DFT results

When V2In (space group I4/mmm) is calculated with DFT-HSE06, the DOS near E_F (about ±0.2 eV) is 0.430 states/eV per atom and the average v_F is 5.557 10⁵ m/s.

We ran LDA (VWN) on Sc₃ZrCu₂ (space group P4/mmm) (biaxial ε_∥ = +1.2%, (001) plane) and found that its DOS near E_F (about ±0.2 eV) is 0.954 states/eV per atom.

When HfGa₂ (space group Cmcm) is calculated with DFT (LDA), the DOS near E_F (about ±0.2 eV) is 0.532 states/eV per atom.

When Li₂MgGa (space group Fm-3m) is calculated with HSE12s, the DOS near E_F (about ±0.2 eV) is 0.266 states/eV per atom, the average v_F is 10.92 10⁵ m/s, the modulus of rigidity (Hill average) is 24.22 GPa, the polycrystalline Young's modulus (Hill) is 58.67 GPa, the second-order elastic constant C11 is 45.04 GPa and the second-order elastic constant C12 is 28.24 GPa.

When Mg₂Y₃Li (space group P4/mmm) is calculated with r2SCAN+rVV10, the DOS near E_F (about ±0.2 eV) is 1.145 states/eV per atom.

When InGaS2 (space group I4/mcm) is calculated with DFT (LDA), the DOS near E_F (about ±0.2 eV) is 0.068 states/eV per atom.

When W₆PtAg (space group Pm-3) is calculated with optB88-vdW, the DOS near E_F (about ±0.2 eV) is 0.919 states/eV per atom.

We ran DFT-PBEsol on Mg₃Pd₂Cu (space group P4/mmm) and found that its DOS near E_F (about ±0.2 eV) is 0.342 states/eV per atom, its modulus of rigidity (Hill average) is 34.03 GPa, its polycrystalline Young's modulus (Hill) is 91.08 GPa, its second-order elastic constant C11 is 116.0 GPa, its second-order elastic constant C12 is 78.73 GPa and its second-order elastic constant C13 is 87.20 GPa.

When Ru₃Ga (space group Fm-3m) (with the lattice vectors of Fe₃Ga) is calculated with DFT (LDA), the DOS near E_F (about ±0.2 eV) is 0.993 states/eV per atom and the average v_F is 2.453 10⁵ m/s.

When TaNiGa (space group P-6m2) is calculated with DFT-HSE06, the DOS near E_F (about ±0.2 eV) is 0.538 states/eV per atom and the average v_F is 3.776 10⁵ m/s.

When MoNi₃ (space group P6₃/mmc) is calculated with r2SCAN+rVV10, the DOS near E_F (about ±0.2 eV) is 0.957 states/eV per atom.

When Ta₂Ru (space group P4/mmm) is calculated with WC, the DOS near E_F (about ±0.2 eV) is 0.835 states/eV per atom and the energy per atom referenced to the I4/mmm structure is 18.25 meV/atom.

We ran rev-vdW-DF2 on Ga₃AlPSb₃ (space group R3m) and found that its DOS near E_F (about ±0.2 eV) is 0.044 states/eV per atom.

When Sc₂MoAl₅ (space group I4mm) (with the lattice vectors of Sc₂MoGa₅) is calculated with AM05, the DOS near E_F (about ±0.2 eV) is 0.479 states/eV per atom.

We ran optB86b-vdW on ScHfO (space group P4/nmm) and found that its DOS near E_F (about ±0.2 eV) is 0.550 states/eV per atom.

When SrCaRhGa (space group R3m) is calculated with DFT-HSE06, the DOS near E_F (about ±0.2 eV) is 0.608 states/eV per atom and the average v_F is 5.039 10⁵ m/s.

We ran DFT-PBEsol on Sr2Fe2OS2Cl2 (space group I4/mmm) (-1% uniaxial strain along [001]) and found that its DOS near E_F (about ±0.2 eV) is 0.444 states/eV per atom, its near-E_F spin polarization is -56.97 %, its maximum atom-resolved spin moment is 3.344 μB, its E(ε) − E(0) is 0.530 meV/atom and its uniaxial stress σ (positive in tension) is -0.863 GPa.

We ran DFT-PBEsol on ZrN (space group P-62m) and found that its DOS near E_F (about ±0.2 eV) is 0.676 states/eV per atom.

When CaAuInGa (space group C2/m) is calculated with WC, the DOS near E_F (about ±0.2 eV) is 0.314 states/eV per atom.

We ran r2SCAN+D4 on ordered Ga₀.₅Al₀.₅O (space group R-3m) (under uniaxial strain of +2.4% in the [1-100] direction, other dimensions fixed) and found that its DOS near E_F (about ±0.2 eV) is 0.017 states/eV per atom.

When CV2 (space group P-3m1) is calculated with DFT-PBEsol, the DOS near E_F (about ±0.2 eV) is 0.538 states/eV per atom and the average v_F is 2.211 10⁵ m/s.

When W₄C₃ (space group R3m) is calculated with HSE12, the DOS near E_F (about ±0.2 eV) is 0.363 states/eV per atom.

When WC-type RuB ((11-20) biaxial strain, ε_∥ = +3.6%, ε_⊥ = 0) is calculated with rev-vdW-DF2, the DOS near E_F (about ±0.2 eV) is 0.308 states/eV per atom, the average v_F is 6.017 10⁵ m/s, the E(ε) − E(0) is 59.47 meV/atom and the average in-plane stress (σ_xx + σ_yy)/2 (tensile > 0) is 23.85 GPa.

We ran HISS on PbSi₄C (space group Imm2) (under uniaxial strain of -3.6% in the [010] direction, other dimensions fixed) and found that its DOS near E_F (about ±0.2 eV) is 0.215 states/eV per atom and its uniaxial stress σ (positive in tension) is -6.466 GPa.